Calculated properties

compound, space group, theory, result
Na2LaPuSe4, P2/m, r2SCAN+rVV10, mean Bader atomic volume of sodium 9.8 Å^3; mean Bader atomic volume of lanthanum 21.8 Å^3; mean Bader atomic volume of plutonium 21.7 Å^3; mean Bader atomic volume of selenium 38.7 Å^3
Y2Zn5Al3, Ibam, r2SCAN, mean Bader atomic volume of yttrium 16.8 Å^3; mean Bader atomic volume of zinc 21.3 Å^3; mean Bader atomic volume of aluminum 13.8 Å^3